{"compound": "hafnium titanate", "space_group": "No. 47", "system": "under uniaxial strain of -3.6% in the [100] direction", "method": "r2SCAN meta-GGA", "remark": "doubtful", "E(ε) − E(0) [meV atom⁻¹]": 19.97}
{"compound": "MnGeO3", "space_group": "R3c", "system": "-3.6% biaxial strain in the (0001) plane", "method": "rigid-ion Morse (force field)", "remark": "doubtful", "E(ε) − E(0) [meV atom⁻¹]": 38.77, "average in-plane stress (tensile positive) [GPa]": -17.92}
{"compound": "Li2TaNbO6", "space_group": "R-3", "system": "-3% uniaxial strain along [11-20]", "method": "GGA-PBE", "E(ε) − E(0) [meV atom⁻¹]": 7.087, "uniaxial stress (tension positive) [GPa]": -6.609}
{"compound": "Hf4CoCu", "space_group": "No. 12", "system": "under uniaxial strain of +0.75% in the [010] direction", "method": "MACE-MPA-0 (machine-learned potential)", "E(ε) − E(0) [meV atom⁻¹]": 0.481, "uniaxial stress (tension positive) [GPa]": 1.123}
{"compound": "ScInGaN3", "space_group": "No. 156", "system": "-1.6% equibiaxial strain in (10-10)", "method": "GGA-PBE", "E(ε) − E(0) [meV atom⁻¹]": 6.589, "average in-plane stress (tensile positive) [GPa]": -5.903}
{"compound": "Bi3SbTe6", "system": "ultrathin sheet, both in-plane lattice constants changed by +2.4%", "method": "PET-OMat-S (machine-learned potential)", "E(ε) − E(0) [meV atom⁻¹]": 7.355, "average in-plane stress σ_2D (+ tensile, − compressive) [N/m]": 1.403}
{"compound": "CdMnSe2", "space_group": "No. 166", "system": "(0001) biaxial strain, ε_∥ = +2.4%, ε_⊥ = 0", "method": "MACE-MPA-0 (machine-learned potential)", "E(ε) − E(0) [meV atom⁻¹]": 11.10, "average in-plane stress (tensile positive) [GPa]": 3.198}
{"compound": "W3MoFe8", "space_group": "P3m1", "system": "+2% biaxial strain in the (10-10) plane, other dimensions held", "method": "SevenNet-0 (machine-learned potential)", "E(ε) − E(0) [meV atom⁻¹]": 16.45, "average in-plane stress (tensile positive) [GPa]": 9.990}
{"compound": "beta-Ga2O3", "space_group": "C2/m", "system": "+1% biaxial strain in the (100) plane", "method": "GFN1-xTB (tight binding)", "E(ε) − E(0) [meV atom⁻¹]": 0.850, "average in-plane stress (tensile positive) [GPa]": 1.218}
{"compound": "SnGeSi2O8", "space_group": "No. 47", "system": "sheared by +1.5% between the [100] and [001] axes", "method": "rigid-ion Morse (force field)", "E(ε) − E(0) [meV atom⁻¹]": 0.646, "σ_shear [GPa]": 1.452}
{"compound": "AuAg9In2", "space_group": "Cmmm", "system": "+2.4% biaxial strain in the (001) plane, other dimensions held", "method": "PET-OMAD-S (machine-learned potential)", "E(ε) − E(0) [meV atom⁻¹]": 12.95, "average in-plane stress (tensile positive) [GPa]": 4.589}
{"compound": "MgZn3O4", "space_group": "No. 121", "system": "(001) biaxial strain, ε_∥ = +1.5%, ε_⊥ = 0", "method": "rigid-ion Morse (force field)", "E(ε) − E(0) [meV atom⁻¹]": 4.691, "average in-plane stress (tensile positive) [GPa]": 4.106}